Simulation summary

At the r2SCAN+rVV10 with HSE06 band edges level, H at an interstitial site in monoclinic CaCdSn2Se4 (calcium cadmium tin selenide) [P2/m] shows a (−1/+1) CTL above the VBM of 0.17 eV and a (−1/+1) CTL below the CBM of 0.10 eV.

According to DFT-HSE06, interstitial Cu in CuAlBr4 [P-42c] has a (−1/+1) CTL above the VBM of 2.82 eV and a (−1/+1) CTL below the CBM of 1.16 eV.

According to DFT-HSE06, substitutional F on the S site in trigonal palladium thiophosphate [P-3m1] (Wyckoff position 2d (1/3, 2/3, 0.6)) has a (0/+1) CTL above the VBM of 1.99 eV, a (0/+1) CTL below the CBM of 0.61 eV, a (−1/0) CTL above the VBM of 2.06 eV and a (−1/0) CTL below the CBM of 0.53 eV.

At the DFT-r2SCAN level, substitutional Mg on the Hf site paired with Cu at an interstitial site in monoclinic hafnium dioxide [P21/c] shows a (0/+1) CTL above the VBM of 0.85 eV, a (−1/0) CTL above the VBM of 2.41 eV and a (−3/−1) CTL above the VBM of 4.47 eV.

According to DFT-HSE06, substitutional N on the O site in monoclinic lanthanum magnesium titanate [P21/c] (4e Wyckoff site, (x, y, z) = (0.26, 0.71, 0.04)) (remark: further charges may be stable) has a (+2/+3) CTL above the VBM of 1.47 eV, a (+2/+3) CTL below the CBM of 3.47 eV, a (0/+2) CTL above the VBM of 1.56 eV, a (0/+2) CTL below the CBM of 3.38 eV, a (−1/0) CTL above the VBM of 1.73 eV and a (−1/0) CTL below the CBM of 3.21 eV.

According to DFT-HSE06, a Se-on-In antisite in tetragonal In2TeSe4 [I4/m] (remark: further charges may be stable) has a (+1/+3) CTL above the VBM of 0.33 eV, a (+1/+3) CTL below the CBM of 1.72 eV, a (0/+1) CTL above the VBM of 0.72 eV, a (0/+1) CTL below the CBM of 1.33 eV, a (−1/0) CTL above the VBM of 0.74 eV and a (−1/0) CTL below the CBM of 1.32 eV.

At the r2SCAN with HSE06 band edges level, substitutional N on the O site in trigonal MgZnO2 (magnesium zinc oxide) [P3m1] (Wyckoff position 1a (0, 0, 0.61)) shows a (0/+1) CTL above the VBM of 0.92 eV, a (0/+1) CTL below the CBM of 2.62 eV, a (−1/0) CTL above the VBM of 2.12 eV and a (−1/0) CTL below the CBM of 1.41 eV.

At the DD-RSH-CAM level, substitutional Mg on the Al site in orthorhombic Ga2AlN3 (gallium aluminum nitride) [Imm2] (remark: further charges may be stable) shows a (−1/0) CTL above the VBM of 1.01 eV and a (−1/0) CTL below the CBM of 3.31 eV.

At the r2SCAN with HSE06 band edges level, Ti vacancy in Tm2Ti2O7 [Fd-3m] (remark: 4f levels left out) shows a (0/+1) CTL above the VBM of 1.58 eV, a (0/+1) CTL below the CBM of 2.83 eV, a (−4/0) CTL above the VBM of 1.71 eV and a (−4/0) CTL below the CBM of 2.70 eV.

At the r2SCAN with HSE06 band edges level, H at an interstitial site in tetragonal SrTe3O8 [P42/m] (remark: further charges may be stable) shows a (−1/+1) CTL above the VBM of 2.62 eV and a (−1/+1) CTL below the CBM of 1.11 eV.

According to r2SCAN with HSE06 band edges, a Sn-on-vanadium antisite in monoclinic SrSnV2O8 (strontium tin vanadium oxide) [C2/c] has a (−1/0) CTL above the VBM of 1.77 eV and a (−1/0) CTL below the CBM of 3.08 eV.

According to PBE0, substitutional Al on the Si site paired with substitutional P on the Si site in zircon-type ZrSiO4 has a (0/+1) CTL above the VBM of 0.78 eV and a (−2/0) CTL above the VBM of 6.22 eV.

At the DFT-HSE06 level, substitutional Nb on the Mo site in triclinic Pr2MoB2O9 [P-1] (remark: 4f levels left out) shows a (+1/+2) CTL above the VBM of 1.10 eV, a (+1/+2) CTL below the CBM of 3.63 eV, a (−1/+1) CTL above the VBM of 1.33 eV and a (−1/+1) CTL below the CBM of 3.41 eV.

According to DFT-HSE06, a vacant Hg site in rhombohedral HgGa4As4Se [R3m] has a (−1/0) CTL above the VBM of 0.02 eV, a (−1/0) CTL below the CBM of 0.96 eV, a (−2/−1) CTL above the VBM of 0.10 eV and a (−2/−1) CTL below the CBM of 0.89 eV.

According to r2SCAN with HSE06 band edges, substitutional Si on the N site in wurtzite-derived Mg2PN3 (8b site (0.14, 0.2, 0.55)) has a (−1/0) CTL above the VBM of 2.56 eV and a (−1/0) CTL below the CBM of 2.51 eV.

According to r2SCAN+rVV10 with HSE06 band edges, Br on Te's site in K2Te [Fm-3m] has a (0/+1) CTL above the VBM of 2.85 eV and a (0/+1) CTL below the CBM of 0.14 eV.